Simulation summary

rocksalt NaCl [Fm-3m, No. 225] | LDA | m<sub>h</sub>* (harmonic average over directions) 1.114 m₀